compound & theory & density of states within about 0.4 eV of the Fermi level [states/eV per atom] \\
\hline
B19 TiPd & LDA & 1.206 \\